Simulation summary

Ta$_{7}$Ir$_{6}$Cu (space group No. 123); r2SCAN meta-GGA; formation energy per atom: -0.5 eV per atom
thortveitite-type indium disilicate; r2SCAN meta-GGA; density: 5.01 g/cm3; decomposition energy (negative if stable): -22 meV atom⁻¹; atomization energy per atom: 5.60 eV per atom; vs experimental value: density 5112 kg/m³
Mg$_{4}$CoFe$_{10}$O$_{20}$ (space group No. 15); r2SCAN+U; density: 4.67 g/cm3; decomposition energy (negative if stable): 3 meV atom⁻¹
Zn$_{2}$PdIrS$_{5}$ (space group No. 5); r2SCAN+rVV10; cell volume per atom: 18 Å3/atom
LiFe(O$_{2}$)$_{2}$ (space group No. 86); HSE06 hybrid DFT; theoretical minimum direct energy gap: 3.29 eV; density: 2.59 g/cm3
Hf$_{2}$CuSi$_{3}$ (space group No. 59), no spin; r2SCAN meta-GGA; formation energy per atom: -0.4 eV per atom
Pd$_{5}$Te$_{3}$ (space group No. 5); r2SCAN+rVV10; formation energy per atom: -0.3 eV per atom
NiPd2Ag (space group P4/mmm), double counting: fixed, bands: r2scan, kelvin: 600; r2SCAN+DMFT at 600 K with a fixed double counting, paramagnetic; DMFT spectral gap in the paramagnetic state: 0.0 eV; maximum single-axis long-lived local moment of the paramagnetic phase from DMFT: 0.73 μ_B; highest DMFT-calculated instantaneous local moment along the quantization axis: 1.04 μ_B
MgGeO2 (space group Pca21), no spin; r2SCAN meta-GGA; cell volume per atom: 16 Å3/atom
In$_{2}$TeO$_{6}$ (indium tellurate) (space group No. 150), no spin; r2SCAN meta-GGA; formation energy per atom: -1.6 eV per atom
Cu2ZnMn(AsO4)2 (space group C2/m); HSE06 hybrid DFT; maximum local magnetic moment: 4.26 μ_B; magnetic polarization J: 0.00 T; energy gain of the FM state over the most stable alternative spin configuration: -2 meV per magnetic atom
MnPtAl$_{2}$ (space group No. 123); r2SCAN meta-GGA (remark: the magnetic order is undecided); maximum local magnetic moment: 2.96 μ_B; magnetic polarization J: 0.00 T; modulus of the electron spin polarization P(E$_{F}$): 0.00 %; energy gain of the FM state over the most stable alternative spin configuration: -1 meV per magnetic atom